RPBE ΔSCF on r2SCAN+rVV10 geometries gives a surface W atom (bonded to 10 W, and to N of the adsorbate; 0.1 Å above the adsorbate-free surface's top heavy atom) beside intact adsorbed SiMe3(NEt2) on clean W(110) (adsorbed at an areal density of 0.88/nm²) (remark: its lab check passed, but had no case like this) a W 4f7/2 core-level binding energy relative to E$_F$ (calibrated against one experimental peak) of 31.28 eV and a W 4f7/2 chemical shift referenced to the substrate's own W 4f7/2 line of -0.11 eV.